First-principles data

Task: estimate the the Bethe-Salpeter equation (on r²SCAN's bands, from HSE06's gap) result for AgBiCs2I6 [P-3m1] (gap: HSE06).
Answer: photon energy of the first bright exciton (counted from HSE06's gap) 2.40 eV

Q: What does the Bethe-Salpeter equation (on r²SCAN's bands, from HSE06's gap) give for CaHg2F6 [P-62m] (gap: HSE06)?
A: The photon energy of the first bright exciton (counted from HSE06's gap) is 3.34 eV.

Task: estimate the the Bethe-Salpeter equation (on r²SCAN's bands, from HSE06's gap) result for CsLuO2 [P6_3/mmc] (gap: HSE06).
Answer: photon energy of the first bright exciton (counted from HSE06's gap) 4.08 eV

Q: What does the Bethe-Salpeter equation (on r²SCAN's bands, from HSE06's gap) give for Lu2MgO6Ti [P2_1/c] (gap: HSE06)?
A: The photon energy of the first bright exciton (counted from HSE06's gap) is 4.09 eV.